DFT results

With HSE, we obtain for F$_2$Fr$_3$I (space group Immm) a computed smallest direct gap of 4.74 eV, a computed band gap including spin-orbit coupling of 4.36 eV and a computed E$_g$^dir (with SOC) of 4.36 eV.

Calculations on Cs$_4$O$_{12}$SrU$_3$ (space group Im$\bar{3}$m) with r2SCAN shifted to the HSE06 gap yield an absorption threshold for vertical transitions at α = 10 μm⁻¹ of 4.05 eV, a direct-transition absorption coefficient α(589 nm) of 0.00 per μm and a theoretical maximum power conversion efficiency of a 0.5 μm thick solar cell from direct absorption of 0.3 %.

Calculations on Hg2Cd (space group I4/mmm) with r²SCAN yield an imaginary part of the dielectric constant due to interband transitions at 3 eV of 12 and an imaginary part of the dielectric constant due to interband transitions at 5 eV of 1.6.

With r2SCAN+U shifted to the HSE06 gap, we obtain for F$_6$NiY (space group P$\bar{1}$) a refractive index for 589 nm light polarised at an angle of 51° to the b-axis of 1.57, a refractive index for 589 nm light polarised at an angle of 48° to the b-axis of 1.59 and a refractive index at 589 nm at 25° to the c axis of 1.65.

With r²SCAN, we obtain for CoLa$_8$PtRh$_2$ (space group P2/m) a ρ × λ (worst axis) of 39.5 ×10⁻¹⁶ Ω m² and a current spin polarization of -5 %.

With r2SCAN+rVV10, we obtain for LaAtBr (space group Cmcm) a computed energy gap of 0.00 eV.

With r²SCAN, we obtain for Co$_6$Hf$_5$Zr (space group Immm) a N(E$_F$) of 0.41 per eV per atom.

Calculations on BiGe$_2$Y$_2$ (space group P4/mbm) with r²SCAN yield a shortest Ge–Ge distance of 2.51 Å, an Y–Ge nearest-neighbor distance of 3.03 Å and a Ge–Bi nearest-neighbor distance of 3.09 Å.

With r²SCAN, we obtain for AgHg$_2$O$_4$P (space group Pbam) a m$_h$* along c of 0.45 m0, a hole effective mass along [010] of 0.76 m0 and a hole effective mass along the a axis of 0.95 m0.

With r²SCAN, we obtain for MgCo6As4 (space group P-6m2) a Co–As nearest-neighbor distance of 2.28 Å and a Mg–As nearest-neighbor distance of 2.78 Å.

With r²SCAN, we obtain for IrSc$_3$Zn (space group Cmcm) a Sc–Ir nearest-neighbor distance of 2.77 Å and a Sc–Zn nearest-neighbor distance of 2.80 Å.

Calculations on Cu$_4$Ni$_2$Y (space group I4/mmm) with r²SCAN yield a n(Y 4d) per atom summed over filled states of 2.5, an Y 4d-band center vs. E$_F$ (occupied states) of -3.12 eV, a n(Ni 3d) per atom summed over filled states of 8.9, a Ni 3d-band center vs. E$_F$ (occupied states) of -1.59 eV, a n(Cu 3d) per atom summed over filled states of 9.7 and a Cu 3d-band center vs. E$_F$ (occupied states) of -3.30 eV.

With r2SCAN+rVV10 shifted to the HSE06 gap, we obtain for C$_{10}$H$_{18}$Cl$_2$CoN$_6$ (space group P$\bar{1}$) a static refractive index n(0) of 1.66, an electronic part of the relative permittivity (ε$_{el}$) of 2.76, a n(589 nm) of 1.69, a long-wavelength birefringence of 0.102, a Δn(589 nm) of 0.114 and an Abbe number (ν$_d$) of 37.

Calculations on AsPRh (space group P2$_1$) with r²SCAN yield a hydrostatic pressure coefficient of the energy gap of 3.2 meV/GPa, a computed derivative of the band gap with respect to ln V of -0.52 eV, a computed logarithmic volume derivative of the minimum direct bandgap of -0.36 eV and a hydrostatic bulk modulus of 161 GPa.

Calculations on Ca$_3$N$_6$Pu$_2$Zn (space group C2/m) with r²SCAN yield a hole effective mass along [010] of 1.3 m0 and a hole effective mass along the a axis of 7.5 m0.

Calculations on Mg$_9$Si$_5$ (space group R32) with r2SCAN shifted to the HSE06 gap yield a computed absorption edge offset above E$_g$ of 0.32 eV, an absorption threshold for vertical transitions at α = 10 μm⁻¹ of 1.08 eV, a direct-transition absorption coefficient α(589 nm) of 65 per μm and a theoretical maximum power conversion efficiency of a 0.5 μm thick solar cell from direct absorption of 3.4 %.

With r2SCAN+rVV10, we obtain for CaPuBr4 (space group C2/m) an enthalpy of formation of -2.02 eV atom⁻¹.

Calculations on Pd$_2$Pt$_4$SiY$_2$ (space group I4/mmm) with r²SCAN yield an EFG tensor eigenvalue V$_{zz}$ for Y of -2.57 ×10²¹ V/m², an asymmetry parameter η of the Y EFG tensor of 0.00, an EFG tensor eigenvalue V$_{zz}$ for Pd of -2.97 ×10²¹ V/m², an asymmetry parameter η of the Pd EFG tensor of 0.00, a magnitude of the Pd quadrupole coupling constant of 47.4 MHz and a highest Pd NQR frequency of 14.2 MHz.

Calculations on Mo$_3$Ta$_2$Ti$_3$ (space group Immm) with r²SCAN yield an absorption cross section per particle volume (C$_{abs}$/V) for a small sphere immersed in water, 400 to 700 nm of 13 μm²/μm³ and an absorption cross section per particle volume (C$_{abs}$/V) for a small sphere immersed in water, 700 to 1350 nm of 4.4 μm²/μm³.

Calculations on AsMnO$_6$Sr$_2$ (space group I4/m) with r2SCAN+U yield a net spin moment of 0.40 Bohr magnetons per atom.

With r²SCAN, we obtain for Ag$_3$Ga$_8$In$_3$ (space group Immm) an enthalpy of formation of 0.04 eV atom⁻¹.

Calculations on BaIrSn$_5$ (space group P4/mmm) with r²SCAN yield a wavelength of the reflectance dip of 390 nm and a dip reflectance of 56 %.

Calculations on B$_6$Ba$_8$CaN$_{12}$ (space group Pm$\bar{3}$m) with r²SCAN yield a K$_0$ of 69 GPa.

Calculations on Cl$_4$HgMn (space group R$\bar{3}$m) with r2SCAN+U+rVV10 yield a local magnetic moment on Mn of 4.53 Bohr magnetons.